{"compound": "GaAl4B3Sb8", "space_group": "Cm", "method": "r²SCAN", "mean distance between the Sb site and its first-shell neighbors [Å]": 2.483}
{"compound": "Sr4Mg4SnSb3", "space_group": "#6", "method": "r²SCAN", "mean distance between the Sb site and its first-shell neighbors [Å]": 3.234}